crystal, symmetry, system, method, result
LaZrNO2, Pmma, -, PBE, formation energy -2.65 eV/atom
Sn4Ge9Si3, P3m1, -, PET-OMAD-S (machine-learned potential), elastic constant C44 26.65 GPa; Poisson's ratio (Hill average) 0.276; Vickers hardness (empirical estimate) 4.626 GPa; longitudinal speed of sound in a polycrystal 4.434 km/s; transverse speed of sound in a polycrystal 2.468 km/s; elastic Debye temperature 279.7 K
NiCuAl4 intermetallic, P4/mmm, -, PBEsol, density 4.151 g/cm³; mean distance to the nearest neighbour 2.452 Å; lattice constant a 4.093 Å; lattice constant c 5.497 Å; mean distance from the Ni site to its 10 nearest neighbours 2.506 Å
ordered In0.75Ga0.25N, P-43m, +1.5% equibiaxial strain in (001), LAK, volume 15.2 Å³/atom
indium aluminum oxide InAlO3, Imma, -, PBE0@PBE, computed smallest direct gap 4.183 eV
Fe2Co3Ni3, Fmmm, -3% uniaxial strain along [010], PBEsol, lattice constant a 7.032 Å; lattice constant b 6.765 Å; lattice constant c 7.078 Å; density 9.163 g/cm³; mean distance to the nearest neighbour 2.440 Å; shortest distance from Fe to its first shell of neighbours 2.440 Å
AlBN2, P-6m2, external pressure of 1.5 GPa, MACE-MPA-0+D3(BJ) (machine-learned potential), volume 11.0 Å³/atom
In2GaAlP4, Pm, -, optB88-vdW, volume 23.6 Å³/atom